Compound  Symmetry  System  Theory  Remark  Result
Mn2Ru5RhGa4  Cm  -  DFT (r2SCAN)  not the ground state  electronic DOS in a window of about ±0.4 eV centered on the Fermi energy 0.570 states/eV per atom; degree of spin polarisation around E_F 33.29 %; max. atomic spin moment m_s 3.434 μB
Ni4Mo3WS16  C2  -  DFT (r2SCAN)  -  electronic DOS in a window of about ±0.4 eV centered on the Fermi energy 0.570 states/eV per atom
CoPt₃Si₈Ti₂W₂  C2/m  at 8 GPa  DFT-PBEsol  -  electronic DOS in a window of about ±0.4 eV centered on the Fermi energy 0.440 states/eV per atom
C₂SiTa  P3m1  biaxial ε_∥ = +1.6%, (0001) plane  rev-vdW-DF2  -  electronic DOS in a window of about ±0.4 eV centered on the Fermi energy 0.317 states/eV per atom
HfS₇Sn₃Te  P3m1  -  rev-vdW-DF2  -  electronic DOS in a window of about ±0.4 eV centered on the Fermi energy 0.210 states/eV per atom
Cu₂LiMgSc₈Zn₄  P2/m  -  DFT (r2SCAN)  -  electronic DOS in a window of about ±0.4 eV centered on the Fermi energy 0.806 states/eV per atom
CoCu₁₁  C2/m  -  r²SCAN+rVV10  -  electronic DOS in a window of about ±0.4 eV centered on the Fermi energy 0.333 states/eV per atom; degree of spin polarisation around E_F -15.62 %; max. atomic spin moment m_s 1.876 μB
ordered Sn₀.₅Si₃Ge₂.₅C  R3m  at 6 GPa  DFT (r2SCAN)  -  electronic DOS in a window of about ±0.4 eV centered on the Fermi energy 0.064 states/eV per atom
HfZr2VSe8  P2/m  -  DFT (LDA)  -  electronic DOS in a window of about ±0.4 eV centered on the Fermi energy 0.395 states/eV per atom; degree of spin polarisation around E_F 52.57 %; max. atomic spin moment m_s 1.133 μB
Ta2Re2STe7  P3m1  on the lattice of V2Re2STe7  rVV10  -  electronic DOS in a window of about ±0.4 eV centered on the Fermi energy 0.770 states/eV per atom; degree of spin polarisation around E_F 7.00 %; max. atomic spin moment m_s 0.403 μB
ordered Ge₂.₅Si₁.₅C₃  Cm  biaxial ε_∥ = +2%, (001) plane  DFT-PBEsol  -  electronic DOS in a window of about ±0.4 eV centered on the Fermi energy 0.096 states/eV per atom; ⟨σ_∥⟩ (tension positive) 5.532 GPa
CeNi₃PdPt  Imma  -  DFT-PBEsol  doubtful: the average over energy may be far from the value at the Fermi level itself, and can even change the other way  electronic DOS in a window of about ±0.4 eV centered on the Fermi energy 1.922 states/eV per atom